DFT results

transition-state theory on rev-vdW-DF2//r²SCAN+rVV10 (no better than guessing on published processes) run on bare Ru(0001) versus amorphous Al2O3 with 7.2 F per nm², initial uptake of tricarbonyl(trimethylenemethane)ruthenium with no inhibitor, P_prec = 10 Pa (remark: this method missed its lab check on sticking probabilities; first steps on ideal surfaces, not a film's selectivity; one patch of a glass that a learned potential made; the slab has a lower form; this approach missed its lab check on selectivity; uptake on Ru(0001) may be too high) finished: log10 of the uptake rate on Ru(0001) over that on fluorinated Al2O3 (150 °C) = 14.1, log10 of the uptake rate on Ru(0001) over that on fluorinated Al2O3 (250 °C) = 12.4, log10 of the uptake rate on Ru(0001) over that on fluorinated Al2O3 (350 °C) = 11.1